Calculated properties

Ag2CdSnSSe3 (Cm), Fe substituting for Sn, 1 in 4; DFT-r2SCAN; unit-cell edge length a 8.264 Å; cell length b 8.386 Å; cell parameter along the c axis 7.370 Å; avg. dopant–NN distance (4 neighbors) 2.353 Å; relative change in mean atomic volume -2.232 %